DFT results

TM gives HgTlAlSeTe₃ (No. 1) (remark: doubtful) an electron band mass of 0.20 mₑ.
LDA predicts that Cu₂NiSiSe₄ (No. 42) (remark: doubtful: it includes the strain energy of another functional's geometry) has a ΔHf of -0.24 eV atom⁻¹.